r²SCAN+rVV10 predicts that Cs3RbTaO4 (Ima2, no. 46) has a crystal density of 4.00 g/cm³, a decomposition energy (negative if stable) of 90 meV atom⁻¹, a cohesive energy of 4.66 eV/atom and a DOS at the Fermi level of 0.17 per eV per atom.

r2SCAN predicts that Ti6Mo2N9 (Immm, no. 71) has a crystal density of 5.93 g/cm³, a cohesive energy of 6.33 eV/atom and a DOS at the Fermi level of 0.33 per eV per atom.

r²SCAN+U predicts that Mo5O12 (R-3c, no. 167) has a crystal density of 3.46 g/cm³ and a decomposition energy (negative if stable) of 4 meV atom⁻¹.

In the lab, Ca3(BO3)2 (R-3c) shows a density of 3.1 g/cm³. r2SCAN gives Ca3(BO3)2 (R-3c) a crystal density of 3.12 g/cm³, a decomposition energy (negative if stable) of -52 meV atom⁻¹ and a cohesive energy of 6.39 eV/atom.